Simulation summary

crystal & space group & theory & formation energy from the elements [eV atom⁻¹] \\
\hline
ScTiIr2 & Cmmm & mBEEF & -0.94 \\
tetragonal hafnium diantimonide & P4/nmm, tetragonal & MS1 & -0.39 \\